{"compound": "HfMn4Ga", "space_group": "F-43m", "method": "DFT-r2SCAN", "formation energy [eV per atom]": -0.08}